Calculated properties

transition state in the aqueous oxidation of the Ge-H bond of Ge(SiH3)3-H (a cluster model of SiGe) by peracetic acid with HF, 3 further explicit waters, etchant at 1 mol/L, its parts already together, one-step oxidation; at this point: Ge-O forms, H-O forms, Ge-H breaks and O-O breaks
functional: ωB97M-V/SMD//B3LYP-D4
remark: probably too high, as this functional overestimates saddles with a long O-O bond
Ge(central)–H(leaving) Wiberg index: 0.68
charge of the central Ge in Knizia's intrinsic atomic orbital scheme: -0.09 e
leaving-hydrogen IAO charge: 0.03 e
forming-bond Ge–O Wiberg index: 0.11

IrO$_{2}$ in P4$_{2}$/mnm, No. 136, rutile-type, (010)[001] shear, all other stress components relaxed
functional: r2SCAN
remark: run without spin, though a magnetic state lies lower at the highest stress
deformation energy (42% strain in shear): 664.8 meV per atom

freestanding (101)-oriented tetragonal HfO$_{2}$ (P42/nmc) thin film with a thickness of 6 cation layers, indexed on a 3.6 × 3.6 × 5.2 Å cell, with 2 H2O taken up on each face, doped with 2 Gd for Hf and 1 O vacancy per 45 Å² cell, dopants in the outermost cation layer at the face with the lower vacuum level before doping
functional: LDA on r²SCAN+rVV10 geometries
remark: the same calculation in r2SCAN+rVV10 missed its lab check; includes the doped film's leaving its phase; the doped film is only metastable with the dopants in the middle
segregation energy referenced to dopants in the middle of the film (negative when segregation is favored): -0.165 eV per Gd

SiO$_{2}$ on (1$\bar{1}$00) GaN, Ga atom (bonded to 1 H at 1.54 Å and 3 N at 1.97 to 2.01 Å; bonded to the added H; 0.7 Å into the GaN from the interface) at an N vacancy with added 2 H (charge 0; spin moment 1 μB; 0.3 Å into the amorphous SiO2 from the interface) in a stack
functional: HSE06 ΔSCF
remark: atoms' shifts narrowly missed their lab check; one small model of the interface; the mean of any spin-split line; atoms move off their sites; a lower structure may be missing
ΔE$_{B}$(Ga 2p) relative to the same atom in the defect-free system: -0.40 eV